amorphous Si66Ca34 oxynitride with 19% N was studied in r2SCAN with HSE06's shift (remark: a learned potential made the glass), where its computed Tauc gap equals 5.58 eV and its refractive index at 633 nm equals 1.690.
non-crystalline Al–Y–Si–O (19.6 at.% Al, 10.7 at.% Y, 8.1 at.% Si and 61.6 at.% O) was studied in r2SCAN with HSE06's shift (remark: a learned potential made the glass), where its computed Tauc gap equals 6.24 eV and its refractive index at 633 nm equals 1.736.
non-crystalline Sn–In–W–Zn–O (17.4 at.% Sn, 6.7 at.% In, 6 at.% W, 3.4 at.% Zn and 66.4 at.% O) was studied in r2SCAN with HSE06's shift (remark: a learned potential made the glass), where its computed Tauc gap equals 3.24 eV and its refractive index at 633 nm equals 2.030.
non-crystalline Ta–Hf–Si–O (23 at.% Ta, 3.8 at.% Hf, 2.7 at.% Si and 70.5 at.% O) was studied in r2SCAN with HSE06's shift (remark: a learned potential made the glass), where its computed Tauc gap equals 4.80 eV and its refractive index at 633 nm equals 2.015.
Within r2SCAN with HSE06's shift, non-crystalline Si–Na–Mg–P–O (25.9 at.% Si, 4.3 at.% Na, 2.9 at.% Mg, 2.9 at.% P and 64 at.% O) (remark: a learned potential made the glass) is found to have a computed Tauc gap of 6.91 eV and a refractive index at 633 nm of 1.487.
non-crystalline AsSbS (atomic ratio As:Sb:S = 39:28:33) was studied in r2SCAN with HSE06's shift (remark: a learned potential made the glass; this method failed a lab check: Tauc gap, between like materials), where its computed Tauc gap equals 0.981 eV.
non-crystalline Si–Sr–Al–O–N (25.3 at.% Si, 10 at.% Sr, 4.8 at.% Al, 43.7 at.% O and 16.2 at.% N) was studied in r2SCAN with HSE06's shift (remark: a learned potential made the glass), where its computed Tauc gap equals 5.16 eV and its refractive index at 633 nm equals 1.700.
Within r2SCAN with HSE06's shift, non-crystalline Ti–Bi–O (25.2 at.% Ti, 9.8 at.% Bi and 65 at.% O) (remark: a learned potential made the glass) is found to have a computed Tauc gap of 3.58 eV and a refractive index at 633 nm of 2.480.
non-crystalline Y–Hf–O (33.5 at.% Y, 5.4 at.% Hf and 61.1 at.% O) was studied in r2SCAN with HSE06's shift (remark: a learned potential made the glass), where its computed Tauc gap equals 5.37 eV and its refractive index at 633 nm equals 1.994.
non-crystalline Zr–Si–Y–O (16.3 at.% Zr, 10.1 at.% Si, 8.3 at.% Y and 65.3 at.% O) was studied in r2SCAN with HSE06's shift (remark: a learned potential made the glass), where its computed Tauc gap equals 5.52 eV and its refractive index at 633 nm equals 1.937.
Within r2SCAN with HSE06's shift, amorphous La63Hf21Zr16 oxide (remark: a learned potential made the glass) is found to have a computed Tauc gap of 5.21 eV and a refractive index at 633 nm of 2.089.
Within r2SCAN with HSE06's shift, non-crystalline Si–Ca–Zr–O (21.4 at.% Si, 7.1 at.% Ca, 7.1 at.% Zr and 64.3 at.% O) (remark: a learned potential made the glass) is found to have a computed Tauc gap of 5.98 eV and a refractive index at 633 nm of 1.684.
Within r2SCAN with HSE06's shift, non-crystalline Ti–Zr–Te–O (11.7 at.% Ti, 2 at.% Zr, 19.7 at.% Te and 66.7 at.% O) (remark: a learned potential made the glass) is found to have a computed Tauc gap of 3.54 eV and a refractive index at 633 nm of 2.227.
Within r2SCAN with HSE06's shift, non-crystalline La–Zr–O (35.3 at.% La, 3.9 at.% Zr and 60.8 at.% O) (remark: a learned potential made the glass) is found to have a computed Tauc gap of 4.96 eV and a refractive index at 633 nm of 2.082.
non-crystalline Si–Al–Zr–O–N (18.8 at.% Si, 14.5 at.% Al, 5.9 at.% Zr, 40.8 at.% O and 20.1 at.% N) was studied in r2SCAN with HSE06's shift (remark: a learned potential made the glass), where its computed Tauc gap equals 4.17 eV and its refractive index at 633 nm equals 1.839.
Within r2SCAN with HSE06's shift, amorphous Si68B24Al8 oxynitride with 42% N (remark: a learned potential made the glass) is found to have a computed Tauc gap of 5.43 eV and a refractive index at 633 nm of 1.691.